Simulation summary

RPBE on r2SCAN geometries gives dissolved Cu in TiC (space group Fm-3m) (rich limits set by the pure elements or spontaneous vacancies, ignoring other compounds) (remark: the same calculation in r2SCAN missed its lab check) an activation energy for C-vacancy-mediated diffusion at equilibrium under Ti-rich conditions, referenced to the most stable site of 2.38 eV and a Q (V_C mechanism, equilibrium, C-rich, from the most stable site) of 2.88 eV.